formula & system & method & remark & vertical ionization energy [eV] & vertical electron affinity [eV] & adiabatic electron affinity [eV] & anion vertical detachment energy [eV] \\
\hline
gaseous SiHFBr & name: bromofluorosilyl radical & ωB97M-V//ωB97X-D3(BJ) & not checked against measurements & 8.96 & 1.45 & 2.30 & 2.94 \\